When the (100) surface of MgZnTe2 (Pna21) (11.4 Å film) is calculated with DFT (PBEsol), the E_surf is 0.31 J/m2.

When the (001) surface plane of V2NiS4 (No. 12) (10.4 Å film) is calculated with AM05 (remark: doubtful: it includes the strain energy of another functional's geometry), the E_surf is 1.77 J/m2.

When the (110) surface of Ir3Co4Pt (P4mm) (5.6 Å film) is calculated with HSE06 hybrid DFT (remark: doubtful: it includes the strain energy of another functional's geometry), the E_surf is 2.31 J/m2.

When the (10-11) surface plane of Mo2V3Nb2 (No. 166) (7.5 Å film) is calculated with r2SCAN meta-GGA, the E_surf is 2.93 J/m2.

We ran DFT (PBEsol) on the (101) surface plane of Al4V2Y (No. 139) (12.3 Å film) and found that its E_surf is 1.91 J/m2.

We ran PET-OMat-S (machine-learned potential) on the (100) surface of B19 TiAu (Pmma) (13.8 Å film) and found that its E_surf is 1.42 J/m2.

We ran DFT (PBEsol) on the (100) surface plane of Al3V4 (No. 139) (6.2 Å film) and found that its E_surf is 2.49 J/m2.

We ran DFT (PBEsol) on the (001) surface of Cs2PaF7 (C2/c) (7.0 Å film) and found that its E_surf is 0.14 J/m2.

We ran r2SCAN meta-GGA on the (110) surface of MnAgAl2 (P4/mmm) (7.9 Å film) and found that its E_surf is 1.38 J/m2.

When the (110) surface of MgYNiCu (F-43m) (9.2 Å film) is calculated with r2SCAN meta-GGA, the E_surf is 1.08 J/m2.

We ran DFT (PBEsol) on the (101) surface plane of Rb2PoCl6 (No. 87) (17.9 Å film) and found that its E_surf is 0.05 J/m2.

When the (11-20) surface plane of GaZnAg2Ca4 (No. 166) (12.8 Å film) is calculated with r2SCAN meta-GGA, the E_surf is 0.73 J/m2.

We ran r2SCAN meta-GGA on the (110) surface of LiTl (Pm-3m) (16.9 Å film) (remark: doubtful) and found that its E_surf is 0.46 J/m2.

We ran r2SCAN meta-GGA on the (010) surface of Sr2AgGe2 (C2/m) (9.3 Å film) and found that its E_surf is 0.90 J/m2.

When the (001) surface plane of GaMg8 (No. 139) (6.6 Å film) is calculated with DFT (PBEsol), the E_surf is 0.80 J/m2.

We ran DFT (PBEsol) on the (0001) surface plane of AlPd6La2 (No. 166) (11.6 Å film) and found that its E_surf is 1.08 J/m2.

When the (001) surface plane of V2TiSi6 (No. 21) (19.1 Å film) is calculated with DFT (PBEsol), the E_surf is 2.47 J/m2.

When the (100) surface plane of Ga2InAs2Sb (No. 44) (4.2 Å film) is calculated with PBEsol+D3(BJ) (remark: doubtful: it includes the strain energy of another functional's geometry), the E_surf is 0.68 J/m2.

We ran r2SCAN meta-GGA on the (100) surface plane of HgSn2S3 (No. 139) (5.9 Å film) and found that its E_surf is 0.45 J/m2.

We ran r2SCAN meta-GGA on the (100) surface plane of Co3Fe5 (No. 139) (4.0 Å film) and found that its E_surf is 2.65 J/m2.

We ran PET-OMAD-S (machine-learned potential) on the (001) surface plane of AlPtLa (No. 62) (3.9 Å film) and found that its E_surf is 1.03 J/m2.

We ran r2SCAN meta-GGA on the (010) surface plane of Tl5F3Br2 (No. 12) (8.6 Å film) and found that its E_surf is 0.10 J/m2.

We ran MACE-MPA-0 (machine-learned potential) on the (11-20) surface plane of Zn2Ag2MgSr (No. 164) (4.5 Å film) and found that its E_surf is 0.70 J/m2.

When the (100) surface of YCuSTe (P21/c) (12.4 Å film) is calculated with r2SCAN+rVV10, the E_surf is 0.96 J/m2.